Compound & Symmetry & Case & Theory & Volume per atom [Å3/atom] \\
\hline
Ga5As2Sb3 & R3m & - & DFT-LDA & 26 \\
Al1 Hf1 Ni1 Ru1 & F4̄3m & - & vdW-DF3-opt2 & 15 \\
Sc3Zn2Ga & P-3m1 & +1.6% biaxial strain in the (0001) plane & PET-OMat-S (machine-learned potential) & 19 \\
Ge2 Rh2 Sr1 & I4/mmm & - & DFT (PBEsol) & 19 \\
PoTe3Cl4 & Cm & - & PET-MAD-S 1.6+D3(BJ) (machine-learned potential) & 30 \\
Mo3Ni2 & C2/m & - & EAM (force field) & 14 \\
SrAg2GaSn & I4mm & - & HSE06 hybrid DFT & 24 \\
ordered In₀.₅Ga₀.₅N & P3m1 & at 1.5 GPa & WC & 13 \\
O1 Sc1 Ti1 & P4/nmm & - & MACE-MPA-0 (machine-learned potential) & 13 \\
Fe6InPb5 & Imm2 & - & PET-OMat-S (machine-learned potential) & 20 \\
KMgCuS2 & P2/c & at 1.5 GPa & HSE06 hybrid DFT & 23 \\
Cd2 Cu2 Hg1 S5 & R3m & - & r2SCAN+D3(BJ)+SOC & 21 \\